Calculated properties

We ran DFT (PBEsol) on a Vac_Si[0] center (site 4 of 5) in trigonal Ge4Si5C3 in P3m1 (48-atom host supercell, chemical potentials taken from the elemental phases) (remark: doubtful: a label or description may not fit the structure that was computed) and found that its ΔE_f is -2.1 eV.
When a H_i[0] center in tetragonal Zr2IrNi3Si4 in P-4m2 (supercell of 40 atoms) is calculated with SOGGA, the density of states N(E) averaged over approximately E_F ± 0.4 eV is 0.425 states/eV per atom.
When rhombohedral MgBiO3 in R-3 is calculated with r2SCAN meta-GGA, the reciprocal of the direction-averaged inverse hole effective mass is 1.721 m₀.
We ran DFT (PBEsol) on a Vac_Ni[0] center (next to 4 Co and 8 Ni) in tetragonal CoNi6Sb in P4/mmm (32-atom host supercell, chemical potentials taken from the elemental phases) and found that its ΔE_f is 1.9 eV.